Computed values

scheelite-type AgTcO4 (I41/a), +3% uniaxial strain along [001] / PBE (remark: doubtful) / hole eff. mass (directional harmonic avg.) 2.289 m_0
Al2B2N3As (Pmm2) / rVV10 (remark: doubtful) / hole eff. mass (directional harmonic avg.) 0.411 m_0
hexagonal BN, -4.5% (0001) biaxial strain, out-of-plane dimension fixed / PBE+rVV10L (remark: doubtful) / hole eff. mass (directional harmonic avg.) 0.865 m_0
Li4MgCdO4 (C2/m) / PBEsol (remark: doubtful) / hole eff. mass (directional harmonic avg.) 1.125 m_0